Simulation summary

formula; case; theory; remark; shortest Re–Re bond length [angstrom]; longest Re–Re bond [angstrom]; Re–C bond length to the adsorbate [angstrom]; Re–Si bond length to the adsorbate [angstrom]
uncovered (0001) face of rhenium; "surface Re atom (bonded to 9 Re, and to C and Si of the adsorbate; 0.1 Å above the adsorbate-free surface's top heavy atom) beside the adsorbed product of the step SiMe3(NMe2) → SiMe3* + NMe2*, adsorbate coverage of 0.95 per nm²"; r2SCAN+rVV10; the product may have lower forms; 2.67; 2.84; 2.63; 2.65